ordered In0.5Al0.5N(110) surface (I-42d), 8.3-Å-thick slab | PET-MAD-S 1.6 (machine-learned potential) | γ_surf: 1.9 J/m2
HfZrN2 (P-6m2), (11-20) surface, 9.4 Å film | PET-OMAD-S (machine-learned potential) | γ_surf: 2.5 J/m2